First-principles data

## tetragonal FePt$_{2}$V [P4/mmm, #123], neutral vanadium vacancy (Vac$_\text{V}$), 32 atoms per supercell
PBEsol+DMFT results
maximum dynamically screened moment of a d shell in the paramagnetic state: 2.300 μB
largest equal-time local magnetic moment of any d shell: 2.646 μB

## ZrTiN2 [I41/amd], neutral Zr-on-Ti antisite, 32-atom cell
r²SCAN results
mean radial shift ⟨Δr⟩ of the defect's first neighbours (negative if inward): 0.051 Å
largest displacement of a host atom: 0.059 Å

## orthorhombic CuO$_{3}$Si [Pmma, #51]
r2SCANh results
remark: not the ground state
theoretical electronic gap between occupied and empty levels: 2.886 eV
maximum atom-resolved spin moment: 0.732 μB

## trigonal CaP$_{2}$Zn$_{2}$ [P$\bar{3}$m1, #164], (10$\bar{1}$1)-oriented surface, slab thickness = 12.3 Å
r²SCAN results
theoretical minimum direct band gap: 1.346 eV